Cu2HgSnTe4 (space group I-42m), Ni substituting for Hg, 1 in 4
functional: r²SCAN
remark: doubtful: the k-mesh, or the interpolation on it, may be too coarse
atomic volume change ΔΩ/Ω0: -3.252 %

Zn5SSe2Te2 (space group I-4m2)
functional: r2SCAN+D4
average volume per atom: 24 Å^3/atom

Mg3Se2Te (space group Cm)
functional: r²SCAN
bulk elastic modulus: 45 GPa

Sr3NiAu (space group C2/m)
functional: BEEF-vdW
remark: doubtful: it includes the strain energy of another functional's geometry
E_form: -0.3 eV/atom

Sc2GeTe (space group R-3m), neutral Sc vacancy, 28-atom cell
functional: HSE06
near-Fermi-level density of states (DOS, window half-width ≈ 0.4 eV): 0.252 states/eV per atom

La5AuSn2 (space group Pbam)
functional: HSE06
near-Fermi-level density of states (DOS, window half-width ≈ 0.4 eV): 0.679 states/eV per atom
isotropic shear modulus μ (Hill approximation): 26.37 GPa
polycrystalline Young's modulus (Hill): 66.97 GPa
VRH Poisson's ratio: 0.270

AgCd2BSe4 (space group I-4)
functional: r2SCANh
calculated bandgap: 1.5 eV

γ-TeO2 (space group P212121), (100) surface, 4.3 Å film
functional: r2SCAN+D4
specific surface energy: 0.3 J/m2

6R-tantalum diselenide, tungsten substitutional on tantalum (site 1 of 2), 1 out of 8
functional: r2SCAN+rVV10
near-Fermi-level density of states (DOS, window half-width ≈ 0.4 eV): 0.574 states/eV per atom

Pb2CdSnS4 (space group Pmm2), neutral tin on the lead site (site 2 of 2), 32-atom host supercell
functional: r²SCAN
avg. 1NN radial relaxation around the defect (+ outward, − inward): -0.026 angstrom
greatest distance moved by any host atom: 0.107 angstrom

gamma-GaSe (space group R3m), Pb substituting for Ga (site 2 of 2), 1 in 14
functional: rVV10
energy of substitution: 1.5 eV

BeZn2S3(010) surface (space group Imm2), film thickness 21.9 Å
functional: GGA-PBEsol
specific surface energy: 0.6 J/m2

Sr2Ag2Ga(100) surface (space group C2/c), film thickness 5.0 Å
functional: GGA-PBEsol
electron work function: 2.5 eV

Ba2IrO4 (space group I4/mmm), (100) surface, 8.0 Å film
functional: r²SCAN
near-Fermi-level density of states (DOS, window half-width ≈ 0.2 eV): 0.722 states/eV per atom

Ba2SrPd9 (space group C2/m), neutral barium vacancy, 36-atom host supercell
functional: GGA-PBEsol
remark: doubtful: it relaxed to a cell whose proportions differ from the given one's by over 8%
near-Fermi-level density of states (DOS, window half-width ≈ 0.4 eV): 0.732 states/eV per atom

PdNi2Si2 (space group P4/mbm), neutral silicon vacancy, 30-atom host supercell
functional: GGA-PBEsol
near-Fermi-level density of states (DOS, window half-width ≈ 0.4 eV): 0.312 states/eV per atom

SnGe2 (space group Pmm2), neutral fluorine interstitial, 24-atom host supercell
functional: HSE06
near-Fermi-level density of states (DOS, window half-width ≈ 0.4 eV): 0.101 states/eV per atom

Y6N5F, (010) film, ≈10-Å-thick layer, film plane {110} in the underlying cubic frame, outermost Y exchanged for In
functional: GGA-PBEsol
near-Fermi-level density of states (DOS, window half-width ≈ 0.2 eV): 0.165 states/eV per atom

Mg2SiO4 (space group P-3m1), Cr substituting for Si, 1 in 6
functional: GGA-PBEsol
M_tot per cell: 2 Bohr magnetons
maximum atom-resolved spin moment: 1.540 Bohr magnetons

Na2CdGeSe4 (space group I-4), gallium substitutional on germanium, 1 out of 4
functional: LDA
remark: doubtful: it includes the strain energy of another functional's geometry
energy of substitution: 0.3 eV

Sr6As3P (space group Cm)
functional: GGA-PBEsol
average volume per atom: 31 Å^3/atom

Sr2Bi2O4BrCl (space group Pm)
functional: LAK
calculated bandgap: 4.0 eV

Hf4O, (010) film, thickness ≈ 14 Å, Sn substituted for the outermost Hf
functional: HSE12s
electron work function: 4.5 eV

NbPt2 (space group Immm), (100) surface, 7.0 Å film
functional: HSE03+SOC
electron work function: 4.6 eV